Simulation summary

ZnLiRbBr4 (P2_1/m, No. 11) by r2SCAN + SOC → valence spin splitting 0.00 meV, valence spin splitting coefficient α 0.00 eV Å, conduction spin splitting 0.00 meV, conduction spin splitting coefficient α 0.00 eV Å
Ca8Au2Ga (Cm) by r2SCAN → states at Fermi level with spin-orbit coupling 0.57 per eV per atom
CuAt (I4/m, No. 87) by HSE06 → calculated band gap 1.1 eV
C15H12Cl2N2O2 (P-1, No. 2) by r2SCAN+rVV10 shifted to the HSE06 gap → refractive index at 589 nm (at 23° from a) 1.55, refractive index at 589 nm (nearly perpendicular to the ac plane) 1.97, refractive index at 589 nm (at 13° from c) 2.36